Simulation summary

In4ZnMgO8 (F-43m, no. 216) by SevenNet-0 (machine-learned potential) → volume per atom 13.3 Å3/atom